DFT results

Calculations on the reaction Si-O + H2S → Si-SH + H-O of one molecule with one Si-O bond in borophosphosilicate glass with three B and two P to 14 Si (modelled as Si28B6P4O75) (at one 1.61 Å bond picked as typical, with the attacked Si bonded to 4 O, and the leaving O to 2 Si at an angle of 150° to the bond) with r2SCAN on r2SCAN+rVV10 geometries (remark: not checked against measurements; the glass is a bond-switching model) yield an insertion energy of the intact molecule from the gas phase to a site beside the bond in the empty glass of -0.02 eV. With PBE0-D3(BJ) on r2SCAN+rVV10 geometries, we obtain for the reaction Si-N + H2S → Si-SH + H-N of one molecule with one Si-N bond in amorphous SiOCN with 11% H (modelled as Si40O40N18C10H14) (at one 1.75 Å bond picked for a low product, with the attacked Si bonded to 2 O and 2 N, and the leaving N to 3 Si at angles of 125° and 126° to the bond) (remark: not checked against measurements; the glass is a bond-switching model) an insertion energy of the intact molecule from the gas phase to a site beside the bond in the empty glass of -0.63 eV. With r2SCAN+rVV10, we obtain for the reaction Si-O + NH3 → Si-NH2 + H-O of one molecule with one Si-O bond in amorphous SiO2 (low density) (site selected as typical, Si–O distance 1.63 Å, first shell of 4 O for the attacked Si and 2 Si for the leaving O, Si–O–Si = 127°) (remark: not checked against measurements; the glass is a bond-switching model; other bonds change too) an insertion energy of the intact molecule from the gas phase to a site beside the bond in the empty glass of -0.54 eV. With PBE0-D3(BJ) on r2SCAN+rVV10 geometries, we obtain for the reaction Si-O + NH3 → Si-NH2 + H-O of one molecule with one Si-O bond in non-crystalline TiSi2O6 (for one 1.66 Å Si–O bond chosen for a low-energy transition state, attacked Si bonded to 4 O, leaving O bonded to 1 Si and 1 Ti with a bond angle of 142°) (remark: not checked against measurements; a learned potential made the glass; other bonds change too; the search is unsure in glasses with a metal; counted from a lower form of the glass) an insertion energy of the intact molecule from the gas phase to a site beside the bond in the empty glass of -0.09 eV. Calculations on the reaction Zr-O + CH3OH → Zr-OCH3 + H-O of one molecule with one Zr-O bond in amorphous ZrO2 (at one 2.18 Å bond picked for a low product, with the attacked Zr bonded to 6 O, and the leaving O to 4 Zr at angles of 100°, 103° and 106° to the bond) with rev-vdW-DF2 on r2SCAN+rVV10 geometries (remark: not checked against measurements; a learned potential made the glass; other bonds change too; the search is unsure in glasses with a metal) yield an insertion energy of the intact molecule from the gas phase to a site beside the bond in the empty glass of 0.49 eV. With rev-vdW-DF2 on r2SCAN+rVV10 geometries, we obtain for the reaction Si-O + HBr → Si-Br + H-O of one molecule with one Si-O bond in non-crystalline MgSiO3 (for one 1.64 Å Si–O bond chosen for a low-energy transition state, attacked Si bonded to 4 O, leaving O bonded to 2 Si and 1 Mg at 124° and 130° to that bond) (remark: not checked against measurements; a learned potential made the glass; other bonds change too; the search is unsure in glasses with a metal) an insertion energy of the intact molecule from the gas phase to a site beside the bond in the empty glass of 1.22 eV. With r2SCAN+rVV10, we obtain for the reaction Ge-S + HBr → Ge-Br + H-S of one molecule with one Ge-S bond in non-crystalline GeS2 (for cleavage of one 2.21 Å bond selected for a low transition-state energy, where the attacked Ge has 4 S neighbors and the departing S has 2 Ge neighbors, with an Ge–S–Ge angle of 99°) (remark: not checked against measurements; a learned potential made the glass) an insertion energy of the intact molecule from the gas phase to a site beside the bond in the empty glass of -0.46 eV. With rev-vdW-DF2 on r2SCAN+rVV10 geometries, we obtain for the reaction P-O + HBr → P-Br + H-O of one molecule with one P-O bond in glassy phosphosilicate network of composition Si32P4O74 with 0.125 P atoms per Si (one 1.58 Å P–O bond picked for a low transition state and a low product, attacked P bonded to 4 O, leaving O bonded to 1 P and 1 Si at 143° to the bond) (remark: not checked against measurements; the glass is a bond-switching model) an insertion energy of the intact molecule from the gas phase to a site beside the bond in the empty glass of 0.23 eV. Calculations on the reaction Ge-Ge + H2 → Ge-H + H-Ge of one molecule with one Ge-Ge bond in non-crystalline GeSe (at one 2.5 Å bond picked for a low product, with the attacked Ge bonded to 3 Se and 1 Ge, and the leaving Ge to 4 Ge at angles of 82°, 107° and 112° to the bond) with rev-vdW-DF2 on r2SCAN+rVV10 geometries (remark: not checked against measurements; a learned potential made the glass) yield an insertion energy of the intact molecule from the gas phase to a site beside the bond in the empty glass of 0.39 eV. Calculations on the reaction Sr-O + NH3 → Sr-NH2 + H-O of one molecule with one Sr-O bond in amorphous SrTiO3 (at one 2.79 Å bond picked as typical, with the attacked Sr bonded to 8 O, and the leaving O to 3 Ti and 2 Sr at angles of 75°, 83°, 88° and 161° to the bond) with rev-vdW-DF2 on r2SCAN+rVV10 geometries (remark: not checked against measurements; a learned potential made the glass; other bonds change too; the search is unsure in glasses with a metal) yield an insertion energy of the intact molecule from the gas phase to a site beside the bond in the empty glass of 1.19 eV.